Computed values

cubic CmSe2 in Fm-3m
functional: DFT-LDA
density of electronic states g(E) within roughly 0.2 eV on either side of the Fermi level: 0.757 states/eV per atom
avg. Fermi velocity v_F: 3.615 10⁵ m/s
degree of spin polarisation around E_F: 6.72 %
maximum atom-resolved spin moment: 6.282 Bohr magnetons

orthorhombic RuCu4Ni in Amm2
functional: DFT (PBEsol)
density of electronic states g(E) within roughly 0.2 eV on either side of the Fermi level: 0.818 states/eV per atom

MgRh5P in P4/mmm, on the lattice of MgPt5P
functional: WC
density of electronic states g(E) within roughly 0.2 eV on either side of the Fermi level: 1.169 states/eV per atom

orthorhombic WIr2Co in Ama2
functional: DFT-LDA
density of electronic states g(E) within roughly 0.2 eV on either side of the Fermi level: 0.756 states/eV per atom
maximum atom-resolved spin moment: 0.000 Bohr magnetons

hexagonal Hf3Pt2NiAl3 in P-62m, under uniaxial strain of +0.8% in the [0001] direction
functional: DFT (r2SCAN)
density of electronic states g(E) within roughly 0.2 eV on either side of the Fermi level: 0.281 states/eV per atom
total energy per atom referenced to zero strain: 0.435 meV atom⁻¹
stress along the uniaxial loading direction (positive for tension): 0.714 GPa

tetragonal Ti2Ag3 in I4/mmm, at p = 10 GPa
functional: DFT (PBEsol)
density of electronic states g(E) within roughly 0.2 eV on either side of the Fermi level: 0.946 states/eV per atom
degree of spin polarisation around E_F: -7.70 %
maximum atom-resolved spin moment: 0.451 Bohr magnetons

tetragonal MnSn2 in I4/mcm, under uniaxial strain of +1.6% in the [001] direction
functional: SCAN
density of electronic states g(E) within roughly 0.2 eV on either side of the Fermi level: 0.461 states/eV per atom
degree of spin polarisation around E_F: -12.78 %
maximum atom-resolved spin moment: 2.714 Bohr magnetons
experiment: unstrained MnSn2 (tetragonal, I4/mcm): ordered moment = 2.33 μB (for Mn, 4.2 K)

tetragonal FeNi3 in I4/mmm
functional: hybrid DFT (HSE06)
density of electronic states g(E) within roughly 0.2 eV on either side of the Fermi level: 0.306 states/eV per atom
degree of spin polarisation around E_F: -33.87 %
maximum atom-resolved spin moment: 3.401 Bohr magnetons
experiment: FeNi3 (Cu3Au type (L1_2), Pm-3m): ordered moment = 2.97 μB (for Fe, 298 K, neutron diffraction and magnetization)

Ru2IrCo3Ni2 in Pmmm
functional: PBEsol+SOC
density of electronic states g(E) within roughly 0.2 eV on either side of the Fermi level: 1.244 states/eV per atom
maximum atom-resolved spin moment: 1.537 Bohr magnetons
maximum on-site orbital magnetic moment (absolute value): 0.066 Bohr magnetons

monoclinic CoNi2Cu5 in C2/m
functional: SCAN
density of electronic states g(E) within roughly 0.2 eV on either side of the Fermi level: 0.594 states/eV per atom
degree of spin polarisation around E_F: -40.72 %
maximum atom-resolved spin moment: 1.873 Bohr magnetons

Ta5WMo4 in P4/mmm
functional: r2SCAN+rVV10
density of electronic states g(E) within roughly 0.2 eV on either side of the Fermi level: 0.710 states/eV per atom

tetragonal CoNi3Ge2 in P4mm, in the PtNi3Ge2 lattice
functional: DFT-LDA
density of electronic states g(E) within roughly 0.2 eV on either side of the Fermi level: 0.795 states/eV per atom
degree of spin polarisation around E_F: -25.94 %
maximum atom-resolved spin moment: 0.286 Bohr magnetons

tetragonal EuCu4P3 in P4/mmm
functional: DFT (r2SCAN)
density of electronic states g(E) within roughly 0.2 eV on either side of the Fermi level: 0.328 states/eV per atom
degree of spin polarisation around E_F: 24.19 %
isotropic shear modulus μ (Hill approximation): 57.49 GPa
Hill-averaged Young's modulus: 147.1 GPa
C11: 200.2 GPa
C12: 49.13 GPa

Y2Ga2Se in R-3m
functional: DFT-LDA
density of electronic states g(E) within roughly 0.2 eV on either side of the Fermi level: 0.244 states/eV per atom

FePb in P6/mmm, spins up-up-down
functional: AM05
density of electronic states g(E) within roughly 0.2 eV on either side of the Fermi level: 1.256 states/eV per atom
degree of spin polarisation around E_F: 8.83 %
maximum atom-resolved spin moment: 1.981 Bohr magnetons
energy difference E − E(ferromagnetic start): 168.3 meV per Fe atom

SnPdTe3Se in P3m1, +1.5% biaxial strain in the (0001) plane
functional: DFT (r2SCAN)
density of electronic states g(E) within roughly 0.2 eV on either side of the Fermi level: 0.395 states/eV per atom
total energy per atom referenced to zero strain: 3.260 meV atom⁻¹
average in-plane normal stress (+ tensile, − compressive): 1.253 GPa